First-principles data

Q: What does PET-OMat-S+D3(BJ) (machine-learned potential) give for C₁₈H₄I₄N₄S₄ in No. 2?
A: The lowest Γ-point phonon frequency excluding acoustic modes (imaginary reported as negative) is 37.57 cm^-1.

Q: What does PBEsol give for SrMgCdSi₂ in No. 131?
A: The lowest Γ-point phonon frequency excluding acoustic modes (imaginary reported as negative) is 62.33 cm^-1.

Q: What does r2SCAN give for Pd₆NiBi in No. 123 (remark: doubtful)?
A: The lowest Γ-point phonon frequency excluding acoustic modes (imaginary reported as negative) is -243.4 cm^-1.

Task: estimate the HSE06+D3(BJ) result for LuTaS₄ in No. 10.
Answer: lowest Γ-point phonon frequency excluding acoustic modes (imaginary reported as negative) -114.3 cm^-1